Computed values

PbSi2C3 (space group P63mc, hexagonal) by LDA -> CBM effective mass 0.59 m0
monoclinic potassium hexabromostannate, -0.5% biaxial strain in the (001) plane by r2SCAN+rVV10 -> CBM effective mass 0.63 m0
In2AlAs3 (space group C222, orthorhombic) by PBE -> CBM effective mass 0.03 m0
CdHg2Se3 (space group Imm2, orthorhombic) by mBJ -> CBM effective mass 0.07 m0
Cd2ZnS3 (space group Imm2, orthorhombic) by PBEsol -> CBM effective mass 0.13 m0
Mg5ZnO6 (space group C2/m, monoclinic) by PBEsol -> CBM effective mass 0.33 m0
Sn2SSe (space group Amm2, orthorhombic), on the lattice of Pb2SSe by LDA (remark: doubtful: the gap is so narrow that the bands may be inverted) -> CBM effective mass 0.19 m0
corundum-type lutetium sulfide by TPSS (remark: doubtful: the result may have an error that comes from the set-up or the analysis) -> CBM effective mass 0.83 m0
CaH2O2, free-standing 2D crystal by PBEsol -> CBM effective mass 0.74 m0
AgReO4 (space group I41/a) by PBEsol -> CBM effective mass 0.94 m0
InGaS3 (space group C2/m, monoclinic), +1% biaxial strain in the (001) plane by rev-vdW-DF2 -> CBM effective mass 0.11 m0
HfMoO5 (space group Pm, monoclinic), -1.5% uniaxial strain along [100] by PBE (remark: doubtful) -> CBM effective mass 1.03 m0